Nitrogen-site carbon neighboring nitrogen-site carbon in h-boron nitride in No. 194 (at the measured lattice, charge +1, spin 1/2, about C2v symmetry, nucleus: B with 2 N at 1.42 to 1.43 Å and 1 C at 1.52 Å, 1.52 Å from the atom with the most spin, mean of 2 alike) was studied in r2SCAN on HSE06 geometries, where its quadrupole coupling eQVzz/h of ¹¹B equals 4.13 MHz and its net spin on the atom (in its Voronoi cell) equals 0.012 electrons.